Computed values

## amorphous SiO2 with 4.1 OH per nm², reaction Ru(PhEt)(Et-chd) → Ru(PhEt)* + Et-chd (Ru(PhEt)(Et-chd) = (1-ethyl-1,4-cyclohexadiene)(ethylbenzene)ruthenium) at a full inhibitor layer of acetic acid (bound by AcOH + OH* → C2H3O2* + H2O; 3.4 per nm²), less one molecule per cell,, 1.45 nm² cell
rev-vdW-DF2//r²SCAN+rVV10 results
remark: not checked against measurements; from a constrained structure, not a true saddle; one patch of a glass that a learned potential made; the constraint may raise the top; the slab has a lower form; the true top may be higher
ETS relative to the separated reactants: 1.99 eV
transition-state energy difference between the inhibited and uninhibited surfaces (inhibited − uninhibited, each at its best site): 1.58 eV